## Ge-Ge bond-breaking attack of HF2⁻(aq) on the Ge(GeH3)(OH)2-GeH3 cluster model of germanium, no extra explicit waters, [etchant] = 1 mol/L, by an associative mechanism
LC-ωPBE-D3(BJ)/SMD//B3LYP-D4 results
remark: this method missed its lab check; with so few waters the barrier may be far off; ωB97M-V's barriers for Ge and SiGe are far above those from measured etch rates
activation free energy at 25 °C (largest rise from the reactants or any earlier minimum): 120.6 kJ mol⁻¹
log10 of the per-bond transition state theory rate in s⁻¹ at 25 °C in 1 M etchant: -8.3

## a shorted capacitor of polar (Pca21) ZrO2 (001) between Ir(111) electrodes, 8 cation planes thick, fcc Ir strained to fit the film, abrupt single-domain model, polarization counted from cubic fluorite
r²SCAN+rVV10 results
remark: this method missed its lab check; the electrode is strained by up to 6.2%; includes any change in the interface's bonding
n-type SBH difference between polarization states (away from minus toward the electrode): 0.04 eV
effective screening length of the metal–ferroelectric interface: 0.003 Å

## 4H-silicon carbide, nitrogen–chlorine complex (N_i–Cl_C), 4H polytype, charge -1, spin 1/2, on the hexagonal site of C, about Cs symmetry, nucleus: C with 4 Si at 1.85 to 1.89 Å, 4.27 Å from the atom with the most spin, mean of 2 alike
DD-PBE0 on HSE06 geometries results
carbon-13 contact hyperfine coupling: 14.6 MHz
¹³C anisotropic hyperfine parameter b (A∥ = a + 2b): 0.81 MHz
N↑ − N↓ in the atom's Voronoi cell: 0.010 electrons

## gaseous IrI(CO), name: carbonyliodoiridium
binary-encounter-Bethe (BEB) theory on G0W0 levels//ωB97X-D3(BJ) results
remark: not checked against measurements; a ground state's spin is unsure
electron-impact TICS at 70 eV: 14.9 Å²
electron-impact TICS at 100 eV: 14.3 Å²
electron-impact TICS at 200 eV: 11.1 Å²
electron-impact TICS at 500 eV: 6.51 Å²
electron-impact TICS at 1000 eV: 3.94 Å²

## amorphous In-Ga oxide (In:Ga = 1:2), O atom (bonded to 2 In and 1 Ga; 3.24 Å from the defect) at interstitial H (charge -1; as H on metal; nearest metals In at 1.8 Å, In at 2.0 Å, Ga at 2.7 Å, Ga at 2.9 Å and Ga at 3.0 Å)
r²SCAN results
remark: such values missed their lab check; a learned potential made the glass; usually not the lowest form at this charge; the sign means little, as η is near 1
C_Q(¹⁷O): -4.25 MHz
electric field gradient asymmetry parameter: 1

## clean wurtzite ZnO(10-10) surface, etch step *OH + *OH → *O + H2O(g) (H2O forming from OH and a neighbouring OH; once the site has reacted with 2 HF), simulation cell of 1.34 nm²
RPBE//r²SCAN+rVV10 results
remark: not checked against measurements; a better way to the gas may need less; includes a rearrangement after desorption
desorption energy of the gas-phase product: 1.33 eV

## an extra B atom in amorphous Ta40W35Si25, relaxed from the largest voids, mean over sites
RPBE on r²SCAN geometries results
remark: not checked against measurements; a learned potential made the glass; the glass settled further at some sites
solution energy with bulk boron as the reference state: -0.49 eV

## one adsorbed Pt atom on a (111)-oriented Ir substrate compressed by 1.5% along both in-plane directions
GGA-PBEsol results
remark: not checked against measurements
Ea for hopping along the fast-diffusion direction: 0.273 eV

## PtYGe2 [Immm], r2SCAN-relaxed structure, a < b < c
LAK + Boltzmann transport with a constant mean free path results
remark: not checked against measurements
transverse orbital magnetoresistance Δρ/ρ at Bλ = 100 T nm (averaged over three axes): 3.0 %
transverse orbital magnetoresistance Δρ/ρ at Bλ = 1000 T nm (averaged over three axes): 64 %
longitudinal orbital magnetoresistance Δρ/ρ at Bℓ = 100 T nm, averaged over three axes: 1.4 %
longitudinal orbital magnetoresistance Δρ/ρ at Bℓ = 1000 T nm, averaged over three axes: 24 %

## amorphous ternary oxide containing gallium and zinc in a mole ratio of 1 to 2, O atom (neighbours Ga at 1.85 Å (which has 5 O), Zn at 1.89 Å (4 O), Ga at 1.90 Å (5 O); 3.61 Å from the defect) at interstitial H (charge -1; as H on metal; nearest metals Zn at 1.7 Å, Ga at 1.7 Å, Zn at 2.7 Å, Zn at 3.0 Å and Zn at 3.1 Å)
r²SCAN results
remark: such values missed their lab check; a learned potential made the glass; usually not the lowest form at this charge
C_Q(¹⁷O): 3.85 MHz
electric field gradient asymmetry parameter: 0.70

## Al3YN4 [Cm], silver incorporated on the aluminum sublattice (Ag_Al), atomically ordered alloy, substitution at the 2a Wyckoff site, 4 neighbouring N atoms, average site–N distance 1.96 Å
HSE results
FWHM at 300 K of the luminescence from electron capture by a centre of charge -1: 0.49 eV

## atomic I adsorbed on Si-terminated CoSi2(111) precovered with 2.7 Me-amd per nm², 1.49 nm² cell, Me-amd: N,N'-dimethylacetamidinate
rev-vdW-DF2 results
remark: the layer rearranges into a lower form than its reference; the layer has a lower arrangement that the search missed
q_ads (Bader): -0.51 e
ΔWF on adsorption: 0.43 eV
highest harmonic vibrational frequency of the adsorbate: 77 1/cm

## the aqueous cleavage of the Si-Si bond of SiF3-SiF3 (a cluster model of silicon) by OH⁻, 3 further explicit waters, etchant at 1 mol/L, associative path
r²SCAN-D4/SMD//B3LYP-D4 results
remark: this method missed its lab check; the change with temperature is unreliable
log10 of the per-bond transition state theory rate in s⁻¹ at 80 °C in 1 M etchant: 5.6

## ordered Hf0.5Zr0.5O2 [Pc], hydrogen–yttrium complex (H_i–Y_Zr), polar orthorhombic phase, Hf and Zr in alternate (001) planes, charge -1, spin 1/2, about C1 symmetry, nucleus: Y with 7 O at 2.15 to 2.36 Å and 1 H at 2.69 Å, part of the defect, 5.09 Å from the atom with the most spin
r²SCAN on HSE06 geometries results
remark: hardly checked against measurements for such a metal; this charge is never the stable one; the isotropic part lacks core polarization
⁸⁹Y isotropic hyperfine coupling constant: 0.95 MHz
Y-89 axial HFCC b (A∥ = a_iso + 2b): -0.10 MHz

## bilayer of H-WSTe (S-W-Te from the bottom) sliding from AbA BcB to AbA CaC stacking, site letters run upward through the stack, cations lowercase and anions uppercase
rev-vdW-DF2 results
remark: not checked against measurements; rough, as the gap is nearly or fully closed
change in the electrostatic potential step (top vacuum minus bottom vacuum): 106.8 mV
switchable out-of-plane polarization P_2D (half the absolute change in dipole per area): 0.473 pC/m

## HfO2/SiO2 dielectric stack on the (001) surface of Si0.75Ge0.25 constrained in plane to the Si lattice constant, O atom (bonded to 2 Si at 1.61 to 1.64 Å with an angle of 145°; 3.5 Å from the defect's centre; 1.0 Å into the amorphous SiO2 from the Si0.75Ge0.25/SiO2 interface at the channel's upper face) at an O vacancy with added H and OH (charge 0; 0.2 Å into the amorphous SiO2 from the Si0.75Ge0.25/SiO2 interface at the channel's upper face) in a stack
r²SCAN ΔSCF on HSE06 geometries results
remark: atoms' shifts narrowly missed their lab check; one small model of the interface; the alloy is an ordered stand-in
ΔBE of O 1s (reference: mean line inside the a-SiO2 on top of the channel, defect absent): -0.38 eV

## amorphous-phase Ga2O3, O atom (bonded to 3 Ga; 3.75 Å from the defect) at an O vacancy (charge +2; the missing O was bonded to 3 Ga; nearest metals Ga at 1.9 Å, Ga at 2.1 Å, Ga at 2.4 Å, Ga at 3.5 Å and Ga at 3.5 Å)
HSE06 on r²SCAN geometries results
remark: such values missed their lab check; a learned potential made the glass
C_Q(¹⁷O): 5.55 MHz

## reaction Ru(Me-amd)2(CO)2(g) + Al(C2H5)3(g) → RuAl(s) + 5 C2H4(g) + 4 HCN(g) + 2 CO(g) + 9/2 H2(g), Me-amd: N,N'-dimethylacetamidinate
r²SCAN+rVV10//rev-vdW-DF2 results
remark: this method missed its lab check, putting depositions too far uphill
electronic energy of reaction: 12.36 eV
free energy change of the reaction at 200 °C, 1 bar of each gas: 1.71 eV
free energy change of the reaction at 300 °C, 1 bar of each gas: -0.16 eV
free energy change of the reaction at 400 °C, 1 bar of each gas: -2.03 eV

## W substituting for Ti at the coincidence interface of C54 TiSi2(001) with Ta-terminated WC-type TaN(0001), most stable site, one solute atom per 1.38 nm², matched at 7:19 surface cells, rotated by 4.2°, TaN strained by -1.2% and -1.8%, with a the shortest axis and c the longest
r²SCAN results
remark: an idealized interface, with no sites tried inside the TaN; the host has moments that may be an artifact
distance between the tungsten solute and its closest silicon neighbor: 2.48 Å
distance between the tungsten solute and its closest tantalum neighbor: 2.70 Å
distance between the tungsten solute and its closest titanium neighbor: 3.06 Å
Bader charge of the W solute: -0.15 e
volume of the Voronoi polyhedron around the W solute: 14.9 Å^3

## m-zirconia, strontium–silicon complex (Sr_Zr–Si_Zr), charge -1, spin 1/2, about C1 symmetry, nucleus: Zr with 7 O at 2.03 to 2.24 Å, 2.21 Å from the atom with the most spin
r²SCAN on HSE06 geometries results
remark: this charge is never the stable one
CQ(⁹¹Zr): 29.6 MHz
N↑ − N↓ in the atom's Voronoi cell: -0.008 electrons

## amorphous ternary oxide containing gallium and zinc in a mole ratio of 5 to 1, O atom (bonded to 3 Ga; 3.77 Å from the defect) at interstitial H (charge -1; as a hydroxyl; nearest metals Ga at 2.5 Å, Ga at 2.8 Å, Ga at 2.8 Å, Ga at 2.8 Å and Zn at 3.2 Å)
LAK on r²SCAN geometries results
remark: such values missed their lab check; a learned potential made the glass; metals trap two of the electrons
C_Q(¹⁷O): 4.98 MHz

## CdTe (cadmium telluride), indium incorporated on the cadmium sublattice (In_Cd), net charge +1 e
r²SCAN results
Te Bader charge (mean of 4 atoms, 2.8 Å from defect centre): -0.59 e
Cd Bader charge (mean of 11 atoms, 4.7 Å from defect centre): 0.60 e

## gaseous Cr(CO)5(NH3), name: amminepentacarbonylchromium
ωB97X-D3(BJ) results
ZPVE: 2.224 eV

## the reactant complex of the gas-phase abstraction Sn(N(CH3)2)4 + OH → Sn(CH3NCH2)(N(CH3)2)3 + H2O, doublet
PW6B95-D3(BJ)//ωB97X-D3(BJ) results
remark: not checked against measurements
H(298 K) − ΣH(free reactants, 298 K): -172.1 kJ mol⁻¹

## ZrO2 on Si(001) with an interfacial SiO2 layer, O atom (bonded to 2 Si at 1.67 to 1.68 Å with an angle of 168°; 1.7 Å from the defect's centre; 2.5 Å into the amorphous SiO2 from the Si/SiO2 interface at the channel's upper face) at interstitial H (charge +1; 1.0 Å into the amorphous SiO2 from the Si/SiO2 interface at the channel's upper face) in a stack
HSE results
remark: one small model of the interface
ground-state O partial charge from intrinsic atomic orbitals: -0.91 e

## amorphous ternary oxide containing gallium and zinc in a mole ratio of 2 to 1, Zn atom (bonded to 5 O; to 4 O without the defect; 3.34 Å from the defect) at an O vacancy with one H 3.6 Å away (charge -1; as H on metal; the missing O was bonded to 2 Ga and 1 Zn; the metals nearest to the vacant site are Ga at 1.5 Å, Ga at 1.6 Å, Zn at 2.1 Å, Ga at 3.2 Å and Ga at 3.2 Å)
LAK on r²SCAN geometries results
remark: such values missed their lab check; a learned potential made the glass; metals trap two of the electrons; includes a lasting rearrangement of the glass; the sign means little, as η is near 1
C_Q (e²qQ/h) of ⁶⁷Zn: 16.3 MHz

## Ti-site Sb in amorphous TiN, averaged over the different sites
PBEsol on r²SCAN geometries results
remark: not checked against measurements; a learned potential made the glass
substitution energy relative to bulk Sb and bulk Ti: 5.33 eV

## amorphous multicomponent oxide with In, Ga and Zn cations in a mole ratio of 3:2:1, In atom (bonded to 5 O; 3.30 Å from the defect) at interstitial H (charge -1; as H on metal; nearest metals Zn at 1.7 Å, In at 1.8 Å, In at 2.6 Å, In at 3.3 Å and Ga at 3.7 Å)
HSE06 on r²SCAN geometries results
remark: such values missed their lab check, which had only other elements; a learned potential made the glass; usually not the lowest form at this charge
QCC C_Q for In-115: -203 MHz

## the aqueous cleavage of the Si-O bond of SiF3-OZr(OH)3 (a cluster model of a silicate of Zr) by HF, 3 further explicit waters, etchant at 1 mol/L, associative path
ωB97M-V/SMD//B3LYP-D4 results
remark: this method missed its lab check; includes the metal's uptake of water; the metal may hold too few waters; forms with a further bridge, which can be much lower, were left out
electronic energy of the reactant complex relative to the isolated reactants: -119.0 kJ mol⁻¹
relative electronic energy of TS1 (Si–F bond forming, separated reactants = 0): -104.8 kJ mol⁻¹
ΔEel (separated reactants → INT1 adduct): -133.0 kJ mol⁻¹
ΔE_elec of transition state TS2 (2-fold H transfer) vs. separated reactants: -84.9 kJ mol⁻¹
electronic energy of the second reaction intermediate (adduct) measured from the reactants at infinite separation: -119.7 kJ mol⁻¹
electronic energy of TS3 (Si–O bond formation) relative to separated reactants: -101.5 kJ mol⁻¹

## GaN (gallium nitride), phosphorus–lithium complex (P_N–Li_Ga), charge +1, spin 1/2, about C1 symmetry, nucleus: Ga with 3 N at 1.92 to 1.95 Å and 1 P at 2.33 Å, 2.33 Å from the atom with the most spin, mean of 2 alike
PBEsol on HSE06 geometries results
remark: this charge is never the stable one
⁶⁹Ga quadrupolar coupling constant CQ: 22.8 MHz
N↑ − N↓ in the atom's Voronoi cell: 0.029 electrons

## one extra Y atom in amorphous SiC:H containing 42% H, charge 0 e, most stable site in each amorphous cell, cell-averaged
r²SCAN results
remark: not checked against measurements; the glass is a bond-switching model; charge or spin leaves the guest in some cells
solution energy with bulk yttrium as the reference state: 0.65 eV
solution energy relative to a free yttrium atom: -3.46 eV

## Ni3Al [Pm-3m], interstitial P, most stable site, P next to 6 Ni, P taken from P2 gas
r²SCAN results
remark: not checked against measurements; run without spin, though r2SCAN would give the crystal moments
E_sol (no ZPE): -0.54 eV
E_sol (with ZPE): -0.47 eV